First-principles data

KCu2PO4 (space group I-42m) by MACE-MPA-0 (machine-learned potential) -> formation enthalpy -1.57 eV per atom
Sc4AlSiNO8 (space group P21/c) by BLYP (remark: doubtful: it includes the strain energy of another functional's geometry) -> formation enthalpy -3.38 eV per atom
Co5NiCu (space group I4mm) by r²SCAN -> formation enthalpy 0.03 eV per atom
CoAu2CuSn2 (space group C2/m) by GGA-PBEsol -> formation enthalpy -0.05 eV per atom
PtPdIr6Si4 (space group Pm) by BEEF-vdW (remark: doubtful: it includes the strain energy of another functional's geometry) -> formation enthalpy -0.48 eV per atom
ScPt6Cd (space group P4/mmm) by SCAN+rVV10 -> formation enthalpy -0.74 eV per atom
Ta2V2CrRh (space group Cm) by r2SCAN+rVV10 -> formation enthalpy -0.14 eV per atom
Pt5AuP (space group P4/mmm) by r²SCAN -> formation enthalpy -0.19 eV per atom
MgHg4SSe4 (space group R3m) by PET-OMat-S (machine-learned potential) -> formation enthalpy -0.38 eV per atom
Nb2V2Pt (space group P2/m) by revTPSS (remark: doubtful: it includes the strain energy of another functional's geometry) -> formation enthalpy -0.17 eV per atom
AgAlSiS4 (space group C2) by HSE -> formation enthalpy -0.76 eV per atom
Hf4IrRh3As4 (space group P-43m) by rSCAN (remark: doubtful: it includes the strain energy of another functional's geometry) -> formation enthalpy -1.05 eV per atom
Ti4PbSb (space group P-6m2) by optB88-vdW (remark: doubtful: it includes the strain energy of another functional's geometry) -> formation enthalpy -0.16 eV per atom
Cu4Al (space group I4/m) by GGA-PBEsol -> formation enthalpy -0.16 eV per atom
TaSi7C3Ge5 (space group R3m) by GGA-PBEsol -> formation enthalpy 0.33 eV per atom
Mn2IrCo2PdGa2 (space group P-4m2) by r²SCAN -> formation enthalpy -0.43 eV per atom
CoNiAl2 (space group Pmma) by r2SCAN-L (remark: doubtful: it includes the strain energy of another functional's geometry) -> formation enthalpy -0.62 eV per atom
GeSi3C3 (space group R3m) by SevenNet-0 (machine-learned potential) -> formation enthalpy 0.50 eV per atom
Mg6Zr3Sc5 (space group Amm2), 50% unlike-species pairs, Amm2 ordering by GGA-PBEsol -> formation enthalpy -0.05 eV per atom
Ti4TaAl5 (space group P4/mmm) by PET-OMat-S (machine-learned potential) -> formation enthalpy -0.38 eV per atom
Ti2TaMo (space group P4/mmm) by r²SCAN -> formation enthalpy 0.03 eV per atom
MgAlGaHfO6 (space group R3) by WC (remark: doubtful: it includes the strain energy of another functional's geometry) -> formation enthalpy -2.81 eV per atom
FePdAl2 (space group P4/mmm) by HSE -> formation enthalpy -0.51 eV per atom
Ti2NbSnS8 (space group P2/m) by HSE06+D3(BJ) -> formation enthalpy -1.20 eV per atom